DFT results

r²SCAN on r²SCAN+rVV10 geometries run on bare anatase TiO2(101), surface Ti atom (bonded to 5 O, and to O of the adsorbate; 0.7 Å below the adsorbate-free surface's top heavy atom) beside intact adsorbed MeOH, coverage 0.86 per nm² finished: Bader atomic charge q(Ti) in the electronic ground state = 2.31 e, QTAIM charge of Ti in the presence of the core hole, including the hole's charge = 2.11 e
r²SCAN on r²SCAN+rVV10 geometries run on pristine (001) facet of C54-type TiSi2, surface Ti atom (bonded to 8 Si, and to C of the adsorbate; 0.1 Å above the adsorbate-free surface's top heavy atom) beside intact adsorbed MgCp2, at a coverage of 0.64/nm² (remark: the thin slab distorts; the surface is metastable, as it has a lower form; partly dissociated, with a bond stretched by over 18%) finished: Bader atomic charge q(Ti) in the electronic ground state = 1.32 e, QTAIM charge of Ti in the presence of the core hole, including the hole's charge = 0.92 e
r²SCAN on r²SCAN+rVV10 geometries run on clean TiN(100), surface Ti atom (bonded to 5 N, and to O of the adsorbate; 0.1 Å below the adsorbate-free surface's top heavy atom; one of 2 alike) beside intact adsorbed hexafluoroacetylacetone (enol), at a coverage of 0.86/nm² (remark: at best metastable, as a reacted form is lower) finished: Bader atomic charge q(Ti) in the electronic ground state = 1.90 e, QTAIM charge of Ti in the presence of the core hole, including the hole's charge = 1.53 e, range of initial-state Ti 2p3/2 core-level shifts among like atoms (max − min) = 0.30 eV
r²SCAN run on Ti_Ru substitutional defect in amorphous Ru70Ta30, sample mean, one value per site (remark: a learned potential made the glass) finished: QB(Ti) = 1.29 e, atomic volume of Ti from Bader analysis = 9.3 Å3, on-site magnetic moment of Ti = 0.0 μ_B, dNN of Ti = 2.45 Å
r²SCAN+rVV10 run on free-standing h-BN monolayer with one B vacancy, the 3 atoms bordering it swapped for O, plus one Ti adatom, in its adsorbed configuration finished: QB(Ti) = 1.27 e, Hirshfeld atomic spin moment, Ti = 1.56 μ_B, spin moment of the whole cell (N↑ − N↓) = 2 μ_B, nearest-neighbour Ti–O distance = 1.83 Å, nearest-neighbour Ti–B distance = 2.19 Å
r²SCAN run on TiN(001)/m-HfO2(010)/TiN(001) stack with 3.7 extra O atoms per nm², Ti atom (bonded to 6 N at 1.87 to 2.42 Å and 1 O at 2.10 Å; bonded to the added N; 0.3 Å outside the electrode's outer plane) at interstitial N (1.7 Å into the monoclinic HfO2(010) from the electrode's outer plane) in a stack (remark: one small model of the interface; includes a wider rearrangement of the stack) finished: net atomic charge of Ti from Bader analysis of the ground state = 2.01 e
r²SCAN run on tantalum mononitride (space group No. 187), diffusion of interstitial Ti finished: Bader atomic charge of titanium in the transition-state configuration = 0.66 e, transition-state titanium magnetic moment = 0.12 μ_B, transition-state relaxation volume = 20.8 Å3, d_min(Ti-N) at the TS = 1.84 Å, d_min(Ti-Ta) at the TS = 2.04 Å
r²SCAN+rVV10 run on one Ti atom on free-standing pristine graphene, at 2% biaxial tension, where it lands finished: QB(Ti) = 0.92 e, nearest-neighbour Ti–C distance = 2.34 Å
r²SCAN (VASP) run on gallium(III) phosphide (space group No. 216), substitutional Ti on the Ga site at the (111) intrinsic stacking fault, q = +1 finished: net atomic charge of Ti from Bader analysis, site nearest the fault plane = 1.6 e, minimum Ti–P separation for the site nearest the fault plane = 2.397 Å, off-center displacement of Ti at the site closest to the fault plane = 0.03 Å, Bader charge of Ti far from the fault = 1.6 e, shortest Ti–P bond length far from the fault = 2.393 Å, off-center displacement of Ti far from the fault = 0.00 Å
r²SCAN run on amorphous HfO2 layer between (001)-oriented Ti3AlC electrodes, Ti atom (bonded to 1 O at 1.99 Å, 1 C at 2.08 Å, 3 Al at 2.97 to 3.18 Å and 2 Hf at 2.99 to 3.16 Å; in the electrode's outer plane) in a stack (remark: one small model of the interface; the stack's own moments are left out) finished: net atomic charge of Ti from Bader analysis of the ground state = 1.15 e
r²SCAN on r²SCAN+rVV10 geometries run on bare Ti(0001), surface Ti atom (bonded to 12 Ti; 2.2 Å below the surface's top heavy atom; one of 16 alike) finished: Bader atomic charge q(Ti) in the electronic ground state = 0.19 e, QTAIM charge of Ti in the presence of the core hole, including the hole's charge = -0.89 e
r²SCAN (VASP) run on ruthenium metal (space group No. 225), substitutional Ti on the Ru site at the (111) intrinsic stacking fault finished: net atomic charge of Ti from Bader analysis, site nearest the fault plane = 1.4 e, minimum Ti–Ru separation for the site nearest the fault plane = 2.644 Å, off-center displacement of Ti at the site closest to the fault plane = 0.01 Å, Bader charge of Ti far from the fault = 1.4 e, shortest Ti–Ru bond length far from the fault = 2.704 Å, off-center displacement of Ti far from the fault = 0.00 Å